Calculated properties

Crystal, System, Functional, Remark, Result
ALD surface step CH3OH* + F* → CH3O* + HF* on Ir(211) with 12.8 nm⁻² of preadsorbed F, 1.09 nm² of surface per periodic cell, RPBE//rev-vdW-DF2, "the layer rearranges into a higher form than its reference, and a lower one may exist; the top lies below the separated reactants or products", energy barrier measured from the isolated adsorbed reactants 1.09 eV
gallium mononitride, "point defect Ir_Ga, charge -1, spin 3/2, about C3v symmetry, nucleus: Ga with 4 N at 1.90 to 1.96 Å, 3.19 Å from the atom with the most spin, mean of 6 alike", HSE06, -, ⁶⁹Ga quadrupole coupling constant -13.2 MHz; η_EFG 0.16; net spin within the atom's Voronoi cell 0.017 electrons; atomic d spin population ρd (PAW sphere) 0.006 electrons